Computed values

RPBE//rev-vdW-DF2 run on adsorbed CH2OH on Ir(211) with preadsorbed CH2CHCH2 at 1.8 per nm², lateral cell area: 1.09 nm² (remark: the same calculation in rev-vdW-DF2 missed its lab check on clean surfaces; an adsorbed state may be short-lived) finished: change in adsorption energy from the clean surface (positive if weaker) = 0.29 eV
optB88-vdW//rev-vdW-DF2 run on CH2CH2I adsorbed on Mo(110) precovered with 5.3 I per nm², 1.12 nm² cell (remark: the same calculation in rev-vdW-DF2 missed its lab check on clean surfaces; the layer rearranges into a higher form than its reference, and a lower one may exist; an adsorbed state may be short-lived) finished: change in adsorption energy from the clean surface (positive if weaker) = 0.60 eV
RPBE//rev-vdW-DF2 run on CH3 adsorbed on Ru(10-15) precovered with 1.8 PhEt per nm², 1.69 nm² cell, PhEt: ethylbenzene (remark: the same calculation in rev-vdW-DF2 missed its lab check on clean surfaces; the clean surface's cell may differ in width) finished: change in adsorption energy from the clean surface (positive if weaker) = 0.40 eV
RPBE//rev-vdW-DF2 run on HCOO adsorbed on Rh(111) precovered with 2.5 Me-amd per nm², 1.57 nm² cell, Me-amd: N,N'-dimethylacetamidinate (remark: the same calculation in rev-vdW-DF2 missed its lab check on clean surfaces; the clean surface's cell may differ in width) finished: change in adsorption energy from the clean surface (positive if weaker) = 0.23 eV